First-principles data

AuIrS₂ (space group P6₃/mmc) / r2SCAN / electric field gradient V_zz at S: 2.11 ×10²¹ V/m² / S quadrupolar asymmetry parameter η_Q: 0.00 / S quadrupolar coupling constant C_Q (absolute value): 3.54 MHz / highest zero-field quadrupole resonance frequency of the S nuclei: 1.77 MHz
LiCu2BP2O8(OH)2 (space group P212121) / r2SCAN+U / electric field gradient V_zz at Li: 0.074 ×10²¹ V/m² / Li quadrupolar asymmetry parameter η_Q: 0.18 / Li quadrupolar coupling constant C_Q (absolute value): 0.071 MHz / highest zero-field quadrupole resonance frequency of the Li nuclei: 0.036 MHz / electric field gradient V_zz at B: -0.21 ×10²¹ V/m² / B quadrupolar asymmetry parameter η_Q: 0.50
TiTa₄W (space group C2/m) / r2SCAN / electric field gradient V_zz at Ti: 0.76 ×10²¹ V/m² / Ti quadrupolar asymmetry parameter η_Q: 0.48 / Ti quadrupolar coupling constant C_Q (absolute value): 4.54 MHz / highest zero-field quadrupole resonance frequency of the Ti nuclei: 0.950 MHz / electric field gradient V_zz at W: 9.37 ×10²¹ V/m² / W quadrupolar asymmetry parameter η_Q: 0.12
Rb₈O₃Cl₂ (space group C2/m) / r2SCAN+rVV10 / electric field gradient V_zz at Cl: 0.42 ×10²¹ V/m² / Cl quadrupolar asymmetry parameter η_Q: 0.56 / Cl quadrupolar coupling constant C_Q (absolute value): 0.820 MHz / highest zero-field quadrupole resonance frequency of the Cl nuclei: 0.431 MHz
Ca₂AgZnF₈ (space group P1̄) / r2SCAN / electric field gradient V_zz at Ag: -14.5 ×10²¹ V/m² / Ag quadrupolar asymmetry parameter η_Q: 0.35 / electric field gradient V_zz at Ca: 0.73 ×10²¹ V/m² / Ca quadrupolar asymmetry parameter η_Q: 0.65 / Ca quadrupolar coupling constant C_Q (absolute value): 0.716 MHz / highest zero-field quadrupole resonance frequency of the Ca nuclei: 0.147 MHz
NbNi₇As₂ (space group I4/mmm) / r2SCAN / electric field gradient V_zz at Nb: 1.39 ×10²¹ V/m² / Nb quadrupolar asymmetry parameter η_Q: 0.00 / Nb quadrupolar coupling constant C_Q (absolute value): 10.8 MHz / highest zero-field quadrupole resonance frequency of the Nb nuclei: 1.80 MHz / electric field gradient V_zz at As: 2.79 ×10²¹ V/m² / As quadrupolar asymmetry parameter η_Q: 0.00
SrIrAl2 (space group R-3m) / r2SCAN / electric field gradient V_zz at Sr: -4.21 ×10²¹ V/m² / Sr quadrupolar asymmetry parameter η_Q: 0.00 / Sr quadrupolar coupling constant C_Q (absolute value): 31.1 MHz / highest zero-field quadrupole resonance frequency of the Sr nuclei: 5.18 MHz / electric field gradient V_zz at Al: 4.96 ×10²¹ V/m² / Al quadrupolar asymmetry parameter η_Q: 0.00
Ti₉ZnBi₂ (space group P4/mmm) / r2SCAN / electric field gradient V_zz at Zn: 0.44 ×10²¹ V/m² / Zn quadrupolar asymmetry parameter η_Q: 0.82 / Zn quadrupolar coupling constant C_Q (absolute value): 1.28 MHz / highest zero-field quadrupole resonance frequency of the Zn nuclei: 0.350 MHz / electric field gradient V_zz at Bi: 11.0 ×10²¹ V/m² / Bi quadrupolar asymmetry parameter η_Q: 0.28
KCdAsO₄ (space group R3̄) / r2SCAN / electric field gradient V_zz at K: -2.96 ×10²¹ V/m² / K quadrupolar asymmetry parameter η_Q: 0.00 / K quadrupolar coupling constant C_Q (absolute value): 4.32 MHz / highest zero-field quadrupole resonance frequency of the K nuclei: 2.16 MHz / electric field gradient V_zz at Cd: -1.21 ×10²¹ V/m² / Cd quadrupolar asymmetry parameter η_Q: 0.00
SnMo₆Te₆ (space group C2/m) / r2SCAN+rVV10 / electric field gradient V_zz at Sn: -8.90 ×10²¹ V/m² / Sn quadrupolar asymmetry parameter η_Q: 0.24
Rb₃TaO₄ (space group Pnma) / r2SCAN / electric field gradient V_zz at Ta: -6.31 ×10²¹ V/m² / Ta quadrupolar asymmetry parameter η_Q: 0.73 / Ta quadrupolar coupling constant C_Q (absolute value): 484 MHz / highest zero-field quadrupole resonance frequency of the Ta nuclei: 97.8 MHz
SmMg₂Cu₉ (space group P6₃/mmc) / r2SCAN / electric field gradient V_zz at Mg: 0.00 ×10²¹ V/m²
TlTiSbO₆ (space group P312) / r2SCAN / electric field gradient V_zz at Tl: -0.33 ×10²¹ V/m² / Tl quadrupolar asymmetry parameter η_Q: 0.00 / electric field gradient V_zz at Ti: 2.30 ×10²¹ V/m² / Ti quadrupolar asymmetry parameter η_Q: 0.00 / Ti quadrupolar coupling constant C_Q (absolute value): 13.8 MHz / highest zero-field quadrupole resonance frequency of the Ti nuclei: 2.95 MHz
SrRu₂Sn₂B (space group P4/mmm) / r2SCAN / electric field gradient V_zz at Sr: -1.79 ×10²¹ V/m² / Sr quadrupolar asymmetry parameter η_Q: 0.00 / Sr quadrupolar coupling constant C_Q (absolute value): 13.2 MHz / highest zero-field quadrupole resonance frequency of the Sr nuclei: 2.20 MHz / electric field gradient V_zz at Ru: 4.41 ×10²¹ V/m² / Ru quadrupolar asymmetry parameter η_Q: 0.51
MgCd3Te4 (space group P-43m) / r2SCAN+rVV10 / electric field gradient V_zz at Mg: 0.00 ×10²¹ V/m² / electric field gradient V_zz at Cd: 0.51 ×10²¹ V/m² / Cd quadrupolar asymmetry parameter η_Q: 0.00 / electric field gradient V_zz at Te: -9.21 ×10²¹ V/m² / Te quadrupolar asymmetry parameter η_Q: 0.00
Zr₃NiPt₂Zn₃ (space group P6̄2m) / r2SCAN / electric field gradient V_zz at Zr: -3.85 ×10²¹ V/m² / Zr quadrupolar asymmetry parameter η_Q: 0.88 / Zr quadrupolar coupling constant C_Q (absolute value): 16.4 MHz / highest zero-field quadrupole resonance frequency of the Zr nuclei: 4.42 MHz / electric field gradient V_zz at Ni: 1.11 ×10²¹ V/m² / Ni quadrupolar asymmetry parameter η_Q: 0.00
Na₂MgZnBi₂ (space group Ibam) / r2SCAN+rVV10 / electric field gradient V_zz at Na: -0.22 ×10²¹ V/m² / Na quadrupolar asymmetry parameter η_Q: 0.23 / Na quadrupolar coupling constant C_Q (absolute value): 0.561 MHz / highest zero-field quadrupole resonance frequency of the Na nuclei: 0.283 MHz / electric field gradient V_zz at Mg: 0.31 ×10²¹ V/m² / Mg quadrupolar asymmetry parameter η_Q: 0.07
SrAl₇ (space group Fm3̄m) / r2SCAN / electric field gradient V_zz at Sr: 0.00 ×10²¹ V/m²
LiTlTcCl₆ (space group P3̄1c) / r2SCAN+rVV10 / electric field gradient V_zz at Tc: 0.122 ×10²¹ V/m² / Tc quadrupolar asymmetry parameter η_Q: 0.97 / Tc quadrupolar coupling constant C_Q (absolute value): 0.380 MHz / highest zero-field quadrupole resonance frequency of the Tc nuclei: 0.058 MHz / electric field gradient V_zz at Cl: 15.0 ×10²¹ V/m² / Cl quadrupolar asymmetry parameter η_Q: 0.21
Cu3Ni(OH)6Br2 (space group R-3m) / r2SCAN+U / electric field gradient V_zz at H: 3.79 ×10²¹ V/m² / H quadrupolar asymmetry parameter η_Q: 0.03 / H quadrupolar coupling constant C_Q (absolute value): 0.262 MHz / highest zero-field quadrupole resonance frequency of the H nuclei: 0.198 MHz / electric field gradient V_zz at Br: 4.46 ×10²¹ V/m² / Br quadrupolar asymmetry parameter η_Q: 0.05
InTa₄S₈ (space group P6₃/mmc) / r2SCAN / electric field gradient V_zz at In: -4.31 ×10²¹ V/m² / In quadrupolar asymmetry parameter η_Q: 0.00 / In quadrupolar coupling constant C_Q (absolute value): 80.5 MHz / highest zero-field quadrupole resonance frequency of the In nuclei: 13.4 MHz
Mg₂FeIrO₆ (space group R3) / r2SCAN+U / electric field gradient V_zz at Fe: 2.70 ×10²¹ V/m² / Fe quadrupolar asymmetry parameter η_Q: 0.32
CaAuAs (space group P6₃/mmc) / r2SCAN / electric field gradient V_zz at Ca: 0.14 ×10²¹ V/m² / Ca quadrupolar asymmetry parameter η_Q: 0.00 / Ca quadrupolar coupling constant C_Q (absolute value): 0.135 MHz / highest zero-field quadrupole resonance frequency of the Ca nuclei: 0.029 MHz / electric field gradient V_zz at As: -15.5 ×10²¹ V/m² / As quadrupolar asymmetry parameter η_Q: 0.00
BaNiRh₂ (space group R3̄m) / r2SCAN / electric field gradient V_zz at Ba: -15.5 ×10²¹ V/m² / Ba quadrupolar asymmetry parameter η_Q: 0.00 / Ba quadrupolar coupling constant C_Q (absolute value): 88.5 MHz / highest zero-field quadrupole resonance frequency of the Ba nuclei: 44.2 MHz / electric field gradient V_zz at Ni: -2.43 ×10²¹ V/m² / Ni quadrupolar asymmetry parameter η_Q: 0.00